amorphous SiO2 with 4.1 OH per nm², reaction O-H* + TiBr4 → O-TiBr3* + HBr, 1.45 nm² cell | optB88-vdW//r²SCAN+rVV10 (remark: r2SCAN+rVV10 missed its lab check on barriers; a higher saddle may lie on the way; a lower path may exist; one patch of a glass that a learned potential made; the slab has a lower form) | transition-state energy referenced to the reactants at infinite separation: -0.24 eV
clean (0001) surface of ruthenium, reaction Ru(cymene)(chd) → Ru(cymene)* + chd* (Ru(cymene)(chd) = (1,3-cyclohexadiene)(p-cymene)ruthenium), simulation cell cross-section 1.01 nm² | r²SCAN+rVV10 (remark: this method missed its lab check on barriers; a higher saddle may lie on the way; crowded by its periodic images) | transition-state energy referenced to the reactants at infinite separation: -2.81 eV | maximum barrier from a local minimum on the reaction path: 0.86 eV
amorphous Si3N4 with 4.3 NH2 and 4.3 NH per nm², reaction N-H* + HfCp(NMe2)3 → N-Hf(C5H5)(NMe2)2* + HNMe2 (HfCp(NMe2)3 = (cyclopentadienyl)tris(dimethylamido)hafnium) at a full inhibitor layer of pivalic acid (bound by tBuCOOH + NH2* → C5H9O2* + NH3; 3.4 per nm²), 1.16 nm² cell | HSE06-D3(BJ)//r²SCAN+rVV10 (remark: not checked against measurements; from a constrained structure, not a true saddle; its edge-sharing tetrahedra may be unusually reactive; one patch of a glass that a learned potential made; the slab has a lower form) | transition-state energy referenced to the reactants at infinite separation: 9.74 eV | barrier height measured from the adsorbed state: 10.49 eV | ΔE$_{TS}$ = E$_{TS}$(with inhibitor) − E$_{TS}$(without inhibitor), best site on each surface: 10.33 eV
amorphous HfO$_{2}$ with 6.7 OH per 100 Å² of surface, reaction O-H* + HfI4 → O-HfI3* + HI at a full inhibitor layer of aniline (bound by aniline + OH* → C6H6N* + H2O; 4.2 per nm²), simulation cell cross-section 1.19 nm² | optB88-vdW//r²SCAN+rVV10 (remark: not checked against measurements; a higher saddle may lie on the way; one patch of a glass that a learned potential made) | transition-state energy referenced to the reactants at infinite separation: 2.10 eV | barrier height measured from the adsorbed state: 2.83 eV | ΔE$_{TS}$ = E$_{TS}$(with inhibitor) − E$_{TS}$(without inhibitor), best site on each surface: 4.07 eV
clean (110) surface of tungsten, reaction [CH2O]* + HfCp(NMe2)3 → NMe2* + [CH2O]Hf(C5H5)(NMe2)2* (HfCp(NMe2)3 = (cyclopentadienyl)tris(dimethylamido)hafnium) at a full inhibitor layer of trimethoxy(propyl)silane (bound by Si(nPr)(OMe)3 → SiC5H13O2* + CH2O* + ½ H2; 2.0 per nm²), simulation cell cross-section 1.48 nm² | rev-vdW-DF2//r²SCAN+rVV10 (remark: not checked against measurements; from a constrained structure, not a true saddle) | transition-state energy referenced to the reactants at infinite separation: 2.32 eV | barrier height measured from the adsorbed state: 3.14 eV
amorphous Al2O3 with 7.2 OH per nm², reaction O-H* + Ru(tmm)(CO)3 → O-Ru(CO)3(tmm·H)* (Ru(tmm)(CO)3 = tricarbonyl(trimethylenemethane)ruthenium) at a full inhibitor layer of aniline (bound by aniline + OH* → C6H6N* + H2O; 4.5 per nm²), less one molecule per cell,, 1.11 nm² cell | r²SCAN+rVV10 (remark: not checked against measurements; a surface atom is drawn up, over an unknown barrier; from a constrained structure, not a true saddle; one patch of a glass that a learned potential made; the slab has a lower form) | transition-state energy referenced to the reactants at infinite separation: 3.26 eV | barrier height measured from the adsorbed state: 3.78 eV | ΔE$_{TS}$ = E$_{TS}$(with inhibitor) − E$_{TS}$(without inhibitor), best site on each surface: 2.79 eV